Simulation summary

r2SCAN+rVV10 run on (-111) face of β-ZrF4, reaction Zr* + 4 F* + HNMe2(g) → Zr vacancy + ZrF3(NMe2)(g) + HF(g) at a top Zr atom (originally bonded to 6 F), in-plane supercell area: 1.80 nm2 (remark: this method missed its lab check on which materials etch) finished: overall reaction energy per atom removed = 3.87 eV
HSE06-D3(BJ)//r2SCAN+rVV10 run on solid ZnCl2 (space group Pna21), etch reaction ZnCl2(s) + 2 CH3CN(g) → ZnCl2(CH3CN)2(g) (remark: only r2SCAN+rVV10 has a lab check's verdict) finished: overall reaction energy per atom removed = 0.49 eV
r2SCAN+rVV10 run on chlorinated monoclinic HfO2(-111), with 9.2 Cl per nm², reaction Hf* + 4 Cl* + 2 HNMe2(g) → Hf vacancy + HfCl2(NMe2)2(g) + 2 HCl(g) at a top Hf atom (originally bonded to 4 O and 3 Cl), 1.31 nm² cell (remark: this method missed its lab check on which materials etch; includes the strain of a crowded layer; may include a rearrangement of the surface) finished: overall reaction energy per atom removed = 3.15 eV
HSE06-D3(BJ)//r2SCAN+rVV10 run on fluorinated (110)-oriented rutile SnO2 with a surface fluorine concentration of 9.3 atoms nm⁻², reaction Sn* + 4 F* + 4 Al(CH3)3(g) → Sn vacancy + Sn(CH3)4(g) + 4 AlF(CH3)2(g) at a top Sn atom (originally bonded to 5 O and 1 F), in-plane supercell area: 1.29 nm2 (remark: r2SCAN+rVV10 missed its lab check on which materials etch; sensitive to the slab's thickness; the last uptake includes an O atom's return to its site) finished: overall reaction energy per atom removed = 0.29 eV
rev-vdW-DF2//r2SCAN+rVV10 run on bulk LaF3 (space group P-3c1), etch reaction LaF3(s) + DME(g) → LaF3(DME)(g) (DME = 1,2-dimethoxyethane) (remark: only r2SCAN+rVV10 has a lab check's verdict) finished: overall reaction energy per atom removed = 2.55 eV
r2SCAN+rVV10 run on NiCl2(10-14) facet, reaction Ni* + 2 Cl* + CH3CN(g) → Ni vacancy + NiCl2(CH3CN)(g) at a top Ni atom (originally bonded to 5 Cl), in-plane supercell area: 1.44 nm2 (remark: not checked against measurements) finished: overall reaction energy per atom removed = 2.40 eV
HSE06-D3(BJ)//r2SCAN+rVV10 run on solid Y2O3 (space group Ia-3), etch reaction 1/2 Y2O3(s) + 3 HCl(g) + CO(g) → YCl3(CO)(g) + 1.5 H2O(g) (remark: only r2SCAN+rVV10 has a lab check's verdict) finished: overall reaction energy per atom removed = 0.61 eV
r2SCAN+rVV10 run on GaF3(01-12) at its sixfold site, reaction Ga* + 3 F* + 2 HCl(g) → Ga vacancy + GaFCl2(g) + 2 HF(g) at a top Ga atom (originally bonded to 6 F), 2.01 nm² cell (remark: this method missed its lab check on which materials etch) finished: overall reaction energy per atom removed = 3.87 eV